anosovite-type N5Ta3, Gd atom occupying a Ta lattice site (Gd_{Ta}), Wyckoff position 4c, coordinated by 6 N at an average distance of 2.08 Å by HSE06 (remark: this charge state isn't settled) → distance from the Gd atom to its nearest neighbour, N (charge +2) 2.30 Å, displacement of the Gd atom from the lattice site (charge +2) 0.29 Å, distance from the Gd atom to its nearest neighbour, N (charge +1) 2.30 Å, displacement of the Gd atom from the lattice site (charge +1) 0.27 Å, distance from the Gd atom to its nearest neighbour, N (charge -2) 2.21 Å, displacement of the Gd atom from the lattice site (charge -2) 0.02 Å